Simulation summary

Within DFT-r2SCAN, SmAuGe in P63mc is found to have an average Bader volume of Sm of 18.5 Å³, an average Bader volume of Au of 25.7 Å³ and an average Bader volume of Ge of 21.4 Å³.
Sr3BiN in P63/mmc was studied in r²SCAN+rVV10, where its valence-band hole effective mass within the ab plane equals 0.55 m0 and its effective mass of holes in the c direction equals 0.11 m0.